| formula | space group | functional | result |
|---|---|---|---|
| IrLa6Se3S2 | C2/m, #12 | r2SCAN+rVV10 | elastic stiffness C11 127 GPa; elastic stiffness C12 40.2 GPa; elastic stiffness C13 47.9 GPa; elastic stiffness C22 127 GPa; elastic stiffness C23 69.3 GPa; elastic stiffness C33 113 GPa |
| OsC4O4Cl2 | C2/c, #15 | r2SCAN+rVV10 | V_zz at the Cl nucleus 21.2 ×10²¹ V/m²; EFG asymmetry parameter η at the Cl site 0.08; magnitude of the Cl quadrupole coupling constant 41.9 MHz; frequency of the uppermost Cl NQR line 21.0 MHz |
| PaCr4Zn3O12 | Im-3, #204 | r2SCAN+U | ω_p 1.19 eV; rms electron group velocity at E_F 1.25 ×10⁵ m/s; product of electrical resistivity ρ and carrier mean free path λ 46.8 ×10⁻¹⁶ Ω m² |
| Nb2O2F3 | C2/c, #15 | DFT-r2SCAN | c-axis hole effective mass 1.1 m₀; m*_h,b 1.4 m₀; effective mass of holes normal to the (100) plane 14 m₀ |
| V5Fe | Cmmm | DFT-r2SCAN | CIELAB lightness 83; CIELAB red-green coordinate a* 0.00; b* (CIELAB color) 7; C* value in CIELAB color space 7 |
| Ca3Na2Br6Cl2 | R-3m, #166 | r2SCAN+rVV10 | Pugh's ductility index (B/G) 2.61; longitudinal wave velocity 3.12 km s⁻¹; speed of sound (transverse waves) 1.57 km s⁻¹; mean acoustic wave velocity 1.76 km s⁻¹; Debye temperature 166 K; κ_min 0.35 W/(m K) |
| C-type AlP3O9 | Cc, #9 | DFT-r2SCAN | elastic stiffness C44 60.1 GPa; elastic stiffness C55 71.5 GPa; elastic stiffness C66 84.2 GPa; elastic stiffness C15 -20.2 GPa; elastic stiffness C25 -6.7 GPa; elastic stiffness C35 0.6 GPa |
| SrRhGeSi2 | I4mm | DFT-r2SCAN | volume-specific absorption cross-section σ_abs/V of a small sphere in H₂O (400–700 nm) 18 μm²/μm³; volume-specific absorption cross-section σ_abs/V of a small sphere in H₂O (700–1350 nm) 4.9 μm²/μm³ |